First-principles data

## hydroxylated anatase TiO2(001), with 4.7 terminal OH per nm², surface Ti atom (bonded to 6 O; 1.5 Å below the adsorbate-free surface's top heavy atom) beside intact adsorbed MoO2Cl2, coverage 0.78 per nm²
r2SCAN ΔSCF on r2SCAN+rVV10 geometries results
remark: its lab check passed, but had no case like this; the real surface's full reconstruction is left out; less sure for a transition metal in a compound
ΔEB(Ti 2p3/2) relative to the substrate line: -0.14 eV
Ti 2p3/2 BE shift from the substrate line (initial-state part only): -0.41 eV
final-state (screening) contribution to the Ti 2p3/2 binding energy shift from the substrate line: 0.27 eV

## clean C54-TiSi₂(001) slab, surface Ti atom (bonded to 8 Si, and to N of the adsorbate; 0.1 Å above the adsorbate-free surface's top heavy atom) beside intact adsorbed W(NtBu)2(NMe2)2, θ = 0.64 nm⁻²
PBEsol ΔSCF on r2SCAN+rVV10 geometries results
remark: its lab check passed, but had no case like this; the thin slab distorts; the surface is metastable, as it has a lower form; partly dissociated, with a bond stretched by over 18%; a bond of the surface opens
ΔEB(Ti 2p3/2) relative to the substrate line: 0.66 eV

## bare, unpassivated (100) TiN, surface Ti atom (bonded to 5 N, and to Al of the adsorbate; 0.1 Å below the adsorbate-free surface's top heavy atom) beside the adsorbed product of the step AlMe3 → AlMe2* + Me*, θ = 0.86 nm⁻²
r2SCAN ΔSCF on r2SCAN+rVV10 geometries results
remark: its lab check passed, but had no case like this; the program warned about the relaxation's electronic state; the product may have lower forms
ΔEB(Ti 2p3/2) relative to the substrate line: -0.07 eV
Ti 2p3/2 BE shift from the substrate line (initial-state part only): -0.20 eV
final-state (screening) contribution to the Ti 2p3/2 binding energy shift from the substrate line: 0.13 eV